DFT results

tetragonal Ag2F6Se (P42/mnm) was studied in HSE06, where its calculated band gap E_g equals 4.2 eV.

tetragonal InNbPd14 (P4/mmm) was studied in r2SCAN, where its E_form equals -0.3 eV atom⁻¹.